Calculated properties

Crystal  Functional  Remark  Result
a single Ag adatom on Rh(111) under 3% of biaxial tension  RPBE  not checked against measurements; the program warned about an electronic state  hopping diffusion barrier in the easiest direction 0.075 eV
lone Al adatom on an Ag-doped Al(111) surface (1/4 of top-layer sites substituted)  RPBE  not checked against measurements; the added element's arrangement is assumed  hopping diffusion barrier in the easiest direction 0.254 eV; barrier for exchange with a surface atom 0.314 eV